Simulation summary

Rh on Pt's site beside a vacancy of Se in free-standing monolayer 1T-PtSe2 / DFT-HSE06 (remark: depends on the cell's size; not checked against measurements) / binding energy (positive means attraction) for neutral defects 0.73 eV
vacancy of Mo beside O on Te's site in free-standing monolayer 2H-MoTe2 / rev-vdW-DF2 (remark: not checked against measurements) / binding energy (positive means attraction) for neutral defects 0.51 eV
Se on S's site beside a vacancy of S across the layer in free-standing monolayer 2H-MoS₂ / r²SCAN+rVV10 (remark: not checked against measurements) / binding energy (positive means attraction) for neutral defects -0.08 eV